Q: What does r2SCAN+rVV10 give for Ca4Te3Se (Cmmm)?
A: The gap slope with pressure is -64.0 meV/GPa, the calculated gap slope with log volume is 2.82 eV, the calculated least direct gap slope with log volume is 2.82 eV and the hydrostatic bulk modulus is 44.1 GPa.

Task: estimate the r²SCAN result for tetragonal Cu1 Ir3 Mg4 (I4/mmm, tetragonal).
Answer: absorption of a small sphere in water (400 to 700 nm) 22 μm²/μm³ and absorption of a small sphere in water (700 to 1350 nm) 4.1 μm²/μm³

Task: estimate the r²SCAN result for V9GaGe2 (Pmmm).
Answer: electrons per atom (filled shells, V 3d) 4.0, band centre from the Fermi level (filled shells, V 3d) -1.51 eV, electrons per atom (filled shells, Ga 4s) 1.2, band centre from the Fermi level (filled shells, Ga 4s) -7.36 eV, electrons per atom (filled shells, Ga 4p) 2.8 and band centre from the Fermi level (filled shells, Ga 4p) -2.82 eV

Task: estimate the r²SCAN result for rhombohedral Ir1 Nb3 O12 Rb2 (R-3m, rhombohedral).
Answer: calculated whole band gap of the insulating spin 1.07 eV

Q: What does HSE06 give for orthorhombic Am1 O1 S1 (Cmce, orthorhombic)?
A: The calculated least direct gap is 2.12 eV.

Task: estimate the r²SCAN result for KCe(CO3)(PO4) (P21).
Answer: electrons per atom (filled shells, C 2p) 1.4, band centre from the valence band top (filled shells, C 2p) -5.38 eV, electrons per atom (filled shells, P 3p) 1.0, band centre from the valence band top (filled shells, P 3p) -5.16 eV, electrons per atom (filled shells, O 2p) 4.8 and band centre from the valence band top (filled shells, O 2p) -2.75 eV

Task: estimate the r2SCAN+U result for monoclinic Nb2 O6 U1 (C2/m, monoclinic).
Answer: nearest neighbours (Nb–O) 1.97 Å and nearest neighbours (U–O) 2.22 Å

Task: estimate the r2SCAN+U result for monoclinic Ca1 Co1 F6 Li1 (C2/c, monoclinic).
Answer: field gradient Vzz (Li) -0.037 ×10²¹ V/m², field gradient's asymmetry (Li) 0.48, quadrupole coupling size (Li) 0.036 MHz, highest NQR line (Li) 0.019 MHz, field gradient Vzz (Ca) -1.20 ×10²¹ V/m² and field gradient's asymmetry (Ca) 0.36

Task: estimate the r2SCAN+rVV10 result for monoclinic Cs2 Mg1 Np2 Se6 (C2/m, monoclinic).
Answer: net moment 0.0 μB/atom

Task: estimate the r²SCAN result for tetragonal Al4 Ge2 Rh1 Y2 (I4/mmm, tetragonal).
Answer: electrons per atom (filled shells, Y 4d) 2.2, band centre from the Fermi level (filled shells, Y 4d) -2.56 eV, electrons per atom (filled shells, Rh 4d) 8.5, band centre from the Fermi level (filled shells, Rh 4d) -3.75 eV, electrons per atom (filled shells, Al 3p) 2.0 and band centre from the Fermi level (filled shells, Al 3p) -4.07 eV

Task: estimate the r2SCAN+U result for monoclinic Cr3 F12 Li1 Tl2 (C2, monoclinic).
Answer: mean electron mass 8.80 m_e

Q: What does r²SCAN give for Ta2VMn (P4/mmm)?
A: The shear modulus is 94.1 GPa, the Young's modulus is 240 GPa, the Poisson ratio is 0.28, the density is 12.9 g/cm³, the hydrostatic bulk modulus is 177 GPa and the universal anisotropy index is 0.14.

Q: What does r²SCAN give for perovskite EuPdH3?
A: The absorption of a small sphere in water (400 to 700 nm) is 31 μm²/μm³ and the absorption of a small sphere in water (700 to 1350 nm) is 19 μm²/μm³.

Q: What does r2SCAN+U+rVV10 shifted to the HSE06 gap give for TlVAsI6 (P312)?
A: The refractive index at 589 nm (across c) is 2.87 and the refractive index at 589 nm (along c) is 2.80.

Q: What does r²SCAN give for rhombohedral As1 Sc2 Se1 (R-3m, rhombohedral)?
A: The bulk modulus is 88 GPa.

Task: estimate the r²SCAN result for AgCu2PS4 (Pmn21).
Answer: mean Bader basin volume (Ag) 20.5 Å³, mean Bader basin volume (Cu) 13.6 Å³, mean Bader basin volume (P) 11.3 Å³ and mean Bader basin volume (S) 22.2 Å³